| Crystal | Theory | Remark | Energy of the broken-symmetry quartet relative to the sextet [kJ/mol] |
|---|---|---|---|
| gaseous FeF | ωB97M(2)//PBE0-D3(BJ) | a ground state's spin is unsure | 22.8 |